oxygen vacancy (V_O) in amorphous indium gallium zinc oxide with In:Ga:Zn = 1:4:1, mean value over the sites
functional: HSE
remark: a learned potential made the glass; probably too shallow; leaves out levels buried in the valence band, so may be too shallow; some of its traps are shallow in r2SCAN, and may ionise in a larger cell
position of the filled Kohn-Sham defect state relative to the CBM, q = 0: -1.96 eV

an O vacancy in amorphous In-Ga-Zn oxide (In:Ga:Zn = 5:1:6), mean over sites
functional: r²SCAN
remark: a learned potential made the glass; probably too shallow; leaves out levels buried in the valence band, so may be too shallow; some of its traps are shallow in r2SCAN, and may ionise in a larger cell
position of the filled Kohn-Sham defect state relative to the CBM, q = 0: -0.44 eV

oxygen vacancy (V_O) in amorphous indium gallium zinc oxide with In:Ga:Zn = 1:1:4, mean across 4 O positions with 4-fold coordination by Zn
functional: HSE
remark: a learned potential made the glass; probably too shallow; leaves out levels buried in the valence band; some of its traps are shallow in r2SCAN, and may ionise in a larger cell
position of the filled Kohn-Sham defect state relative to the CBM, q = 0: -1.49 eV

oxygen vacancy (V_O) in amorphous indium gallium zinc oxide with In:Ga:Zn = 1:2:1, mean value over the sites
functional: DD-PBE0
remark: a learned potential made the glass; may be too deep; leaves out levels buried in the valence band, so may be too shallow
position of the filled Kohn-Sham defect state relative to the CBM, q = 0: -2.71 eV

an O vacancy holding one H in amorphous InGaZnO4 (cooled at 270 K/ps), mean over 4 sites with 2 In + 1 Ga around the site
functional: HSE
remark: a learned potential made the glass; not checked against measurements; leaves out levels buried in the valence band; some of its traps are shallow in r2SCAN, and may ionise in a larger cell
position of the filled Kohn-Sham defect state relative to the CBM, q = -1: -0.67 eV

one H atom captured in an O vacancy in a-InGaZnO_x (In:Ga:Zn = 2:3:1), mean value over the sites
functional: DD-PBE0
remark: a learned potential made the glass; not checked against measurements; leaves out levels buried in the valence band, so may be too shallow; some of its traps are shallow in r2SCAN, and may ionise in a larger cell
position of the filled Kohn-Sham defect state relative to the CBM, q = -1: -1.99 eV

oxygen vacancy in amorphous In–Zn–O (In:Zn = 1:1), mean across 3 O positions with 4-fold coordination by In
functional: HSE
remark: a learned potential made the glass; probably too shallow; leaves out levels buried in the valence band; some of its traps are shallow in r2SCAN, and may ionise in a larger cell
position of the filled Kohn-Sham defect state relative to the CBM, q = 0: -0.87 eV

an O vacancy in amorphous In-Ga-Zn oxide (In:Ga:Zn = 3:1:1), mean over sites
functional: HISS
remark: a learned potential made the glass; leaves out levels buried in the valence band, so may be too shallow; some of its traps are shallow in r2SCAN, and may ionise in a larger cell
position of the filled Kohn-Sham defect state relative to the CBM, q = 0: -1.45 eV

oxygen vacancy (V_O) in amorphous indium gallium zinc oxide with In:Ga:Zn = 3:1:2, mean value over the sites
functional: HSE
remark: a learned potential made the glass; probably too shallow; leaves out levels buried in the valence band, so may be too shallow; some of its traps are shallow in r2SCAN, and may ionise in a larger cell
position of the filled Kohn-Sham defect state relative to the CBM, q = 0: -0.99 eV

oxygen vacancy (V_O) in amorphous indium gallium zinc oxide with In:Ga:Zn = 2:1:1, avg. of 4 O sites, NN = 1 In + 1 Ga + 1 Zn
functional: HSE
remark: a learned potential made the glass; probably too shallow; leaves out levels buried in the valence band; some of its traps are shallow in r2SCAN, and may ionise in a larger cell
position of the filled Kohn-Sham defect state relative to the CBM, q = 0: -1.49 eV

oxygen vacancy (V_O) in amorphous indium gallium zinc oxide with In:Ga:Zn = 2:1:3, avg. of 3 O sites, NN = 1 In + 1 Ga + 2 Zn
functional: HSE
remark: a learned potential made the glass; probably too shallow; leaves out levels buried in the valence band; some of its traps are shallow in r2SCAN, and may ionise in a larger cell
position of the filled Kohn-Sham defect state relative to the CBM, q = 0: -0.73 eV

oxygen vacancy in amorphous Ga–Zn–O (Ga:Zn = 5:1), mean value over the sites
functional: HSE06 (relaxed in HSE06)
remark: a learned potential made the glass; probably too shallow; leaves out levels buried in the valence band, so may be too shallow
position of the filled Kohn-Sham defect state relative to the CBM, q = 0: -2.43 eV

V_O filled by one H in amorphous In-Zn-O, In:Zn = 2:1, averaged over 5 sites with neighbourhood 3 In + 1 Zn
functional: HSE
remark: a learned potential made the glass; not checked against measurements; leaves out levels buried in the valence band; some of its traps are shallow in r2SCAN, and may ionise in a larger cell
position of the filled Kohn-Sham defect state relative to the CBM, q = -1: -0.49 eV